Computed values

compound	space group	case	theory	E_vac − E_VBM [eV]	measured
ordered Mg₀.₅Zn₀.₅S(001) slab	Pnma, orthorhombic	6.9 Å thin film	HISS	7.24	-
Se₈Sn₃Te	-	nanosheet	DFT-PBEsol	5.58	-
ordered In₀.₈Al₀.₂As(100) slab	I4̄, tetragonal	19.0 Å thin film	N12-SX	4.80	-
AtHfN	Pmmn, orthorhombic	nanosheet, number of layers: 1	rVV10	5.24	-
BiCsGaH(112̄0) slab	P3m1, trigonal	6.8 Å thin film	DFT-HSE06	3.95	-
ordered Hf₀.₄Zr₀.₆Se₂	C2/m, monoclinic	nanosheet, number of layers: 1	N12-SX	6.00	-
Cd₃S₄Se₂Zn₃(100) slab	C2, monoclinic	18.1 Å thin film	DFT-r2SCAN	6.15	-
CdPo (cadmium polonide)	F4̄3m, cubic	(110) surface plane, 7.1 Å thin film	TASK	5.07	-
ClCuSe₂	P2₁/c, monoclinic	nanosheet, number of layers: 5	r²SCAN+D3(BJ)-ATM	5.71	-
Mg₃Bi₂ (magnesium bismuthide)	-	thin film exposing the (0001) face, ca. 14 Å thick	DFT-PBEsol	5.06	-
Ca₂I₆Mn	-	Co atom occupying a Mn lattice site (Co_Mn) in a sheet, 1 in every 4 substituted	HSE12s	7.26	-
PtSSe	Pm, monoclinic	nanosheet, number of layers: 1	HSE06+D3	6.38	-
BeGeTe₄Tl₂(001) slab	I4̄2m, tetragonal	9.8 Å thin film	DFT-r2SCAN	4.95	-
Zn4O3S	I-42m	(100) surface, 7.2 Å film	HSE12s	5.11	-
I₆KMnSb(112̄0) slab	P312, trigonal	11.3 Å thin film	DFT-r2SCAN	6.15	-
BeGeN₂(010) slab	Pna2₁, orthorhombic	5.9 Å thin film	vdW-DF2	6.48	-
AsIn₃NSb(010) slab	Cm, monoclinic	8.2 Å thin film	DFT-HSE06	5.26	-
GaNSr(100) slab	P4/nmm, tetragonal	3.8 Å thin film	DFT-PBEsol	2.43	-
As₄Fe(110) slab	C2/m, monoclinic	10.5 Å thin film	DFT-r2SCAN	4.96	-
MgIn2Se4	I-42m	(101) surface, 10.3 Å film	r²SCAN+SOC	6.15	-
CdO₃Zn₂(100) slab	I4̄m2, tetragonal	6.6 Å thin film	r²SCAN+D4	5.82	-
rock-salt KBr	Fm-3m	(001) surface, 9.8 Å film	DFT-HSE06	6.78	KBr (Fm-3m): ionisation energy 8.37 eV (photoelectric threshold)
Sc2Ga3AlN6	C2/m	(100) surface, 9.1 Å film	DFT-HSE06	4.74	-
SSe₂Sr₃(010) slab	Immm, orthorhombic	9.2 Å thin film	WC	4.14	-